H₃PO₄-assisted hydrolysis of the Si–N bond in the silicon nitride cluster model Si(NHSiH₃)₂F-NHSiH₃ in aqueous solution, 3 further explicit waters, etchant at 1 mol/L, associative path
functional: PBE0-D3(BJ)/SMD//B3LYP-D4
remark: this method missed its lab check; ωB97M-V's Si-N barriers are far below those from measured etch rates
Δ‡G at 25 °C (greatest increase from the reactants or any preceding local minimum, counting those off the path): 58.9 kJ mol⁻¹
log10 of the pseudo-first-order Eyring rate constant per bond in s⁻¹ at 25 °C and 1 mol/L etchant: 2.5

aqueous Si–N hydrolysis assisted by H₃PO₄ at the SiF-NH corner site of a Si₄(NH)₆ cage cluster model of silicon nitride with the remaining corners capped by H, 3 further explicit waters, etchant at 1 mol/L, an alternative to the lowest path found, associative path
functional: ωB97M-V/C-PCM//B3LYP-D4
remark: this method missed its lab check; ωB97M-V's Si-N barriers are far below those from measured etch rates
Gibbs free energy barrier at 25 °C (largest rise from the reactants or any preceding minimum): 33.7 kJ mol⁻¹

acid hydrolysis of the Ge–Te bond in the GeTe cluster model GeH₂(OH)-TeGeH₃ by aqueous H₃O⁺, 3 further explicit waters, etchant at 1 mol/L, direct path with no adduct
functional: ωB97M-V/C-PCM//B3LYP-D4
remark: this method missed its lab check; probably too high, as the hydronium must stay beside the bond
Gibbs free energy barrier at 25 °C (largest rise from the reactants or any preceding minimum): 125.6 kJ mol⁻¹
log10 of the pseudo-first-order Eyring rate constant per bond in s⁻¹ at 25 °C and 1 mol/L etchant: -9.2

reaction of the HF₂⁻ anion with GeCl₃–OGeH₃ (model compound for GeO₂) that cleaves the Ge–O linkage in water, 3 further explicit waters, etchant at 1 mol/L, an alternative to the lowest path found, associative path
functional: ωB97M-V/C-PCM//B3LYP-D4
remark: this method missed its lab check; rough, as a constrained structure stands in for a saddle
Gibbs free energy barrier at 25 °C (largest rise from the reactants or any preceding minimum): 50.0 kJ mol⁻¹

Si-N cleavage reaction in the SiN_x wet etch by aqueous H₃PO₄ (model cluster Si(NH₂)₃-NHSiH₃), 3 further explicit waters, etchant at 1 mol/L, associative path
functional: DLPNO-CCSD(T)/CBS//B3LYP-D4 plus ωB97M-V/SMD solvation
remark: this method missed its lab check; probably overstates the barrier, as another protonated group would leave first; ωB97M-V's Si-N barriers are far below those from measured etch rates
Gibbs free energy barrier at 25 °C (largest rise from the reactants or any preceding minimum): 63.1 kJ mol⁻¹
log10 of the pseudo-first-order Eyring rate constant per bond in s⁻¹ at 25 °C and 1 mol/L etchant: 1.7

HCl attack on GeH(GeH₃)₂–OH (molecular model of germanium) in water with cleavage of the Ge–O bond, 3 further explicit waters, etchant at 1 mol/L, its parts already together, associative path
functional: LC-ωPBE-D3(BJ)/SMD//B3LYP-D4
remark: this method missed its lab check
Gibbs free energy barrier at 25 °C (largest rise from the reactants or any preceding minimum): 18.9 kJ mol⁻¹
log10 k (Eyring, per bond, k in s⁻¹, 25 °C, 1 M preassociated etchant): 9.5

aqueous cleavage of the Hf-N bond of Hf(NH2)3-NHHf(NH2)3 (a cluster model of a nitrogen-rich nitride of Hf) by HF2⁻, 3 further explicit waters, etchant at 1 mol/L, an alternative to the lowest path found, a path on which the metal first binds the new group
functional: ωB97M-V/SMD//B3LYP-D4
remark: this method missed its lab check; the metal has fewer neighbors than in many solids, so may react far more easily than its film; the metal may hold too few waters; ωB97M-V's barriers on metals are below measured ones; forms with a further bridge, which can be much lower, were left out
Gibbs free energy barrier at 25 °C (largest rise from the reactants or any preceding minimum): 48.6 kJ mol⁻¹

the aqueous cleavage of the Si-O bond of Si(CH3)3-OSi(OH)3 (a cluster model of a silylated oxide or low-k film) by F⁻, 3 further explicit waters, etchant at 1 mol/L, associative path
functional: LC-ωPBE-D3(BJ)/SMD//B3LYP-D4
remark: this method missed its lab check
Gibbs free energy barrier at 25 °C (largest rise from the reactants or any preceding minimum): 101.1 kJ mol⁻¹
log10 of the pseudo-first-order Eyring rate constant per bond in s⁻¹ at 25 °C and 1 mol/L etchant: -4.9

HF-promoted aqueous Si–Br hydrolysis in SiH(SiH₃)₂–Br (a model cluster for Si after halogen etching), 3 further explicit waters, etchant at 1 mol/L, an alternative to the lowest path found, direct path with no adduct
functional: PBE0-D3(BJ)/SMD//B3LYP-D4
remark: this method missed its lab check
Gibbs free energy barrier at 25 °C (largest rise from the reactants or any preceding minimum): 44.0 kJ mol⁻¹

splitting of the Ge-H bond of the SiGe model compound Ge(SiH₃)₃-H by the F⁻ anion in water, 3 further explicit waters, etchant at 1 mol/L, direct path with no adduct
functional: r2SCAN-D4/SMD//B3LYP-D4
remark: this method missed its lab check; a lower path may exist; ωB97M-V's barriers for Ge and SiGe are far above those from measured etch rates
Gibbs free energy barrier at 25 °C (largest rise from the reactants or any preceding minimum): 179.0 kJ mol⁻¹
log10 of the pseudo-first-order Eyring rate constant per bond in s⁻¹ at 25 °C and 1 mol/L etchant: -18.6

reaction of the H₂PO₄⁻ anion with Al(OH)₂(H₂O)–OAl(OH)₂(H₂O) (model compound for Al₂O₃) that cleaves the Al–O linkage in water, 3 further explicit waters, etchant at 1 mol/L, an alternative to the lowest path found, a path on which the metal first binds the new group
functional: PBE0-D3(BJ)/SMD//B3LYP-D4
remark: this method missed its lab check; the metal has fewer neighbors than in many solids, so may react far more easily than its film; the metal may hold too few waters; ωB97M-V's barriers on metals are below measured ones; forms with a further bridge, which can be much lower, were left out
Gibbs free energy barrier at 25 °C (largest rise from the reactants or any preceding minimum): 41.9 kJ mol⁻¹

Si–N bond-breaking reaction of Si(NH₂)₂(OH)-NHSiH₃ (a cluster representing silicon nitride) with HF and H₃PO₄ in water, 3 further explicit waters, etchant at 1 mol/L, its parts already together, an alternative to the lowest path found, associative path
functional: LC-ωPBE-D3(BJ)/SMD//B3LYP-D4
remark: this method missed its lab check; ωB97M-V's Si-N barriers are far below those from measured etch rates
Gibbs free energy barrier at 25 °C (largest rise from the reactants or any preceding minimum): 74.7 kJ mol⁻¹

the aqueous oxidation of the Ge-H bond of GeH(GeH3)2-H (a cluster model of germanium) by HO2⁻, 3 further explicit waters, etchant at 1 mol/L, one-step oxidation
functional: ωB97M-V/SMD//B3LYP-D4
remark: this method missed its lab check; B3LYP-D4 and ωB97M-V disagree, so the saddle may be misplaced; probably too high, as this functional overestimates saddles with a long O-O bond; ωB97M-V's barriers for Ge and SiGe are far above those from measured etch rates
Gibbs free energy barrier at 25 °C (largest rise from the reactants or any preceding minimum): 133.5 kJ mol⁻¹
log10 of the pseudo-first-order Eyring rate constant per bond in s⁻¹ at 25 °C and 1 mol/L etchant: -10.6
log10 of the bimolecular Eyring rate constant per bond (L mol⁻¹ s⁻¹, 25 °C, dilute limit): -10.6

reaction of the HF₂⁻ anion with In(OH)₂(H₂O)–AsH₂ (model compound for InAs) that cleaves the In–As linkage in water, 3 further explicit waters, etchant at 1 mol/L, a path on which the metal first binds the new group
functional: ωB97M-V/C-PCM//B3LYP-D4
remark: this method missed its lab check; the metal has fewer neighbors than in many solids, so may react far more easily than its film; the metal may hold too few waters; ωB97M-V's barriers on metals are below measured ones
Δ‡G at 25 °C (greatest increase from the reactants or any preceding local minimum, counting those off the path): 116.9 kJ mol⁻¹
log10 of the pseudo-first-order Eyring rate constant per bond in s⁻¹ at 25 °C and 1 mol/L etchant: -7.7

NH₃-mediated Ge–O bond scission in the GeO₂ model cluster Ge(OH)₃-OGe(OH)₃ in water, 3 further explicit waters, etchant at 1 mol/L, an alternative to the lowest path found, associative path
functional: r2SCAN-D4/SMD//B3LYP-D4
remark: this method missed its lab check
Gibbs free energy barrier at 25 °C (largest rise from the reactants or any preceding minimum): 54.2 kJ mol⁻¹

Si–Si bond scission by OH⁻ in water for the silicon model cluster SiH(SiH₃)F–SiH₃, 3 further explicit waters, etchant at 1 mol/L, an alternative to the lowest path found, associative path
functional: ωB97M-V/C-PCM//B3LYP-D4
remark: this method missed its lab check
Gibbs free energy barrier at 25 °C (largest rise from the reactants or any preceding minimum): 36.3 kJ mol⁻¹

Ge-Ge bond cleavage by NH₃ in the germanium cluster model GeH₂(GeH₃)-GeH₃ in water, 3 further explicit waters, etchant at 1 mol/L, an alternative to the lowest path found, direct path with no adduct
functional: ωB97M-V/C-PCM//B3LYP-D4
remark: this method missed its lab check; rough, as a constrained structure stands in for a saddle; ωB97M-V's barriers for Ge and SiGe are far above those from measured etch rates
Gibbs free energy barrier at 25 °C (largest rise from the reactants or any preceding minimum): 184.4 kJ mol⁻¹

reaction of Si(OH)₃–OSiF₃ (model compound for SiO₂) with HF and the H₃O⁺ ion that cleaves the Si–O linkage in water, 3 further explicit waters, etchant at 1 mol/L, its parts already together, associative path
functional: ωB97M-V/C-PCM//B3LYP-D4
remark: this method missed its lab check
Gibbs free energy barrier at 25 °C (largest rise from the reactants or any preceding minimum): 57.7 kJ mol⁻¹
log10 k (Eyring, per bond, k in s⁻¹, 25 °C, 1 M preassociated etchant): 2.7

Si-N hydrolysis in SiF₃-NHSiH₃ (SiN cluster model, aqueous, F⁻-assisted), 3 further explicit waters, etchant at 1 mol/L, associative path
functional: ωB97M-V/SMD//B3LYP-D4
remark: this method missed its lab check; another path, with a much lower barrier, may be taken instead; ωB97M-V's Si-N barriers are far below those from measured etch rates
Gibbs free energy barrier at 25 °C (largest rise from the reactants or any preceding minimum): 72.6 kJ mol⁻¹
log10 of the pseudo-first-order Eyring rate constant per bond in s⁻¹ at 25 °C and 1 mol/L etchant: 0.1

aqueous-phase oxidation of the silicon–hydrogen bond in Si(OH)₃-H by peroxyacetic acid, 3 further explicit waters, etchant at 1 mol/L, multistep oxidation
functional: ωB97M-V/SMD//B3LYP-D4
remark: this method missed its lab check; probably too high, as this functional overestimates saddles with a long O-O bond
Gibbs free energy barrier at 25 °C (largest rise from the reactants or any preceding minimum): 103.0 kJ mol⁻¹
log10 of the pseudo-first-order Eyring rate constant per bond in s⁻¹ at 25 °C and 1 mol/L etchant: -5.3
log10 of the bimolecular Eyring rate constant per bond (L mol⁻¹ s⁻¹, 25 °C, dilute limit): -5.3

Ge-Ge bond cleavage by NH₃ in the germanium cluster model Ge(GeH₃)(OH)₂-GeH₃ in water, 3 further explicit waters, etchant at 1 mol/L, direct path with no adduct
functional: LC-ωPBE-D3(BJ)/SMD//B3LYP-D4
remark: this method missed its lab check; ωB97M-V's barriers for Ge and SiGe are far above those from measured etch rates
Gibbs free energy barrier at 25 °C (largest rise from the reactants or any preceding minimum): 135.7 kJ mol⁻¹
log10 of the pseudo-first-order Eyring rate constant per bond in s⁻¹ at 25 °C and 1 mol/L etchant: -11.0

HF-induced Si–Si bond scission in the silicon model cluster SiH(OH)₂–SiH₃ in the aqueous phase, 3 further explicit waters, etchant at 1 mol/L, associative path
functional: DLPNO-CCSD(T)/CBS//B3LYP-D4 plus ωB97M-V/SMD solvation
remark: this method missed its lab check
Gibbs free energy barrier at 25 °C (largest rise from the reactants or any preceding minimum): 80.1 kJ mol⁻¹
log10 of the pseudo-first-order Eyring rate constant per bond in s⁻¹ at 25 °C and 1 mol/L etchant: -1.2

Si–H hydrolysis step for Si(SiH₃)₃-H in water, facilitated by H₃PO₄ (silicon cluster model), 3 further explicit waters, etchant at 1 mol/L, direct path with no adduct
functional: LC-ωPBE-D3(BJ)/SMD//B3LYP-D4
remark: this method missed its lab check
Gibbs free energy barrier at 25 °C (largest rise from the reactants or any preceding minimum): 144.3 kJ mol⁻¹
log10 of the pseudo-first-order Eyring rate constant per bond in s⁻¹ at 25 °C and 1 mol/L etchant: -12.5

the aqueous cleavage of the Si-O bond of Si(OH)3-OH by HF2⁻, 3 further explicit waters, etchant at 1 mol/L, associative path
functional: ωB97M-V/SMD//B3LYP-D4
remark: this method missed its lab check
Gibbs free energy barrier at 25 °C (largest rise from the reactants or any preceding minimum): 49.1 kJ mol⁻¹
log10 of the pseudo-first-order Eyring rate constant per bond in s⁻¹ at 25 °C and 1 mol/L etchant: 4.2
log10 of the bimolecular Eyring rate constant per bond (L mol⁻¹ s⁻¹, 25 °C, dilute limit): 4.2

breaking of the Si–N bond by two molecules of aqueous HF in a Si(NH₂)₂F-NHSiH₃ cluster representing silicon nitride, 3 further explicit waters, etchant at 1 mol/L, its parts already together, associative path
functional: PBE0-D3(BJ)/SMD//B3LYP-D4
remark: this method missed its lab check; probably overstates the barrier, as another protonated group would leave first; ωB97M-V's Si-N barriers are far below those from measured etch rates
Gibbs free energy barrier at 25 °C (largest rise from the reactants or any preceding minimum): 53.1 kJ mol⁻¹
log10 k (Eyring, per bond, k in s⁻¹, 25 °C, 1 M preassociated etchant): 3.5

H₂SO₄-assisted hydrolysis of the Si–N bond in the silicon nitride cluster model Si(NHSiH₃)₂F-NHSiH₃ in aqueous solution, 3 further explicit waters, etchant at 1 mol/L, its parts already together, an alternative to the lowest path found, associative path
functional: ωB97M-V/SMD//B3LYP-D4
remark: this method missed its lab check; rough, as a constrained structure stands in for a saddle; ωB97M-V's Si-N barriers are far below those from measured etch rates
Gibbs free energy barrier at 25 °C (largest rise from the reactants or any preceding minimum): 74.9 kJ mol⁻¹

the aqueous cleavage of the Si-Br bond of SiH(SiH3)2-Br (a cluster model of silicon after a halogen's etch) by water, 3 further explicit waters, in pure water, an alternative to the lowest path found, direct path with no adduct
functional: r2SCAN-D4/SMD//B3LYP-D4
remark: this method missed its lab check; rough, as a constrained structure stands in for a saddle
Gibbs free energy barrier at 25 °C (largest rise from the reactants or any preceding minimum): 27.2 kJ mol⁻¹

reaction of the F⁻ anion with the silicon nitride model compound Si(NH₂)₃-NHSiH₃ to break the Si–N bond under aqueous conditions, 3 further explicit waters, etchant at 1 mol/L, associative path
functional: LC-ωPBE-D3(BJ)/SMD//B3LYP-D4
remark: this method missed its lab check; ωB97M-V's Si-N barriers are far below those from measured etch rates
Gibbs free energy barrier at 25 °C (largest rise from the reactants or any preceding minimum): 93.7 kJ mol⁻¹
log10 of the pseudo-first-order Eyring rate constant per bond in s⁻¹ at 25 °C and 1 mol/L etchant: -3.6

reaction of the OH⁻ anion with SiF₃–OSiF₃ (model compound for SiO₂) that cleaves the Si–O linkage in water, 3 further explicit waters, etchant at 1 mol/L, associative path
functional: PBE0-D3(BJ)/SMD//B3LYP-D4
remark: this method missed its lab check
Gibbs free energy barrier at 25 °C (largest rise from the reactants or any preceding minimum): 50.1 kJ mol⁻¹
log10 of the pseudo-first-order Eyring rate constant per bond in s⁻¹ at 25 °C and 1 mol/L etchant: 4.0

F⁻ attack on a Ge(SiH₃)(OH)₂-SiH₃ cluster representing SiGe with Ge–Si bond rupture in aqueous medium, 3 further explicit waters, etchant at 1 mol/L, an alternative to the lowest path found, direct path with no adduct
functional: ωB97M-V/SMD//B3LYP-D4
remark: this method missed its lab check; ωB97M-V's barriers for Ge and SiGe are far above those from measured etch rates
Gibbs free energy barrier at 25 °C (largest rise from the reactants or any preceding minimum): 124.6 kJ mol⁻¹

the aqueous cleavage of the Si-O bond of Si(OH)-O at a corner of the cube Si8O12, whose other corners bear H (a cluster model of SiO2) by water, 3 further explicit waters, in pure water, an alternative to the lowest path found, associative path
functional: PBE0-D3(BJ)/SMD//B3LYP-D4
remark: this method missed its lab check
Gibbs free energy barrier at 25 °C (largest rise from the reactants or any preceding minimum): 100.5 kJ mol⁻¹

the aqueous cleavage of the Si-O bond of Si(OH)2F-OSiH3 (a cluster model of SiO2) by HF with H3O⁺, 3 further explicit waters, etchant at 1 mol/L, its parts already together, associative path
functional: r2SCAN-D4/SMD//B3LYP-D4
remark: this method missed its lab check
Gibbs free energy barrier at 25 °C (largest rise from the reactants or any preceding minimum): 53.2 kJ mol⁻¹
log10 k (Eyring, per bond, k in s⁻¹, 25 °C, 1 M preassociated etchant): 3.5